Computed values

The (100) surface of Ag1 F1 Pb1 Se1 [P4/nmm, No. 129] (8.2 Å thin film) was studied in MACE-MPA-0 (machine-learned potential), where its surface energy equals 0.27 J m⁻².
The (110) surface of Ag2 W5 [C2/m, No. 12] (13.1 Å thin film) was studied in r²SCAN, where its surface energy equals 2.81 J m⁻².
The (010) surface of Ga2 In2 La3 [C2/m, No. 12] (4.1 Å thin film) was studied in optB88-vdW (remark: doubtful: it includes the strain energy of another functional's geometry), where its surface energy equals 1.03 J m⁻².
Within HISS, the (110) surface of As1 Ba2 Bi1 Cd1 [Cmc2_1, No. 36] (4.6 Å thin film) (remark: doubtful: it includes the strain energy of another functional's geometry) is found to have a surface energy of 0.48 J m⁻².
Within MACE-MPA-0 (machine-learned potential), the (100) surface of zircon-type LuVO4 (3.5 Å thin film) is found to have a surface energy of 0.84 J m⁻².
Within HSE, the (100) surface of Ag1 Mo5 [P2/m, No. 10] (8.0 Å thin film) (remark: doubtful: it includes the strain energy of another functional's geometry) is found to have a surface energy of 2.95 J m⁻².
The (100) surface of Pd5 Te1 [Cmmm, No. 65] (8.1 Å thin film) was studied in r²SCAN, where its surface energy equals 1.22 J m⁻².
Within r²SCAN+SOC, the (10-10) surface of HfZr2 [P6/mmm] (8.6 Å film) is found to have a surface energy of 2.13 J m⁻².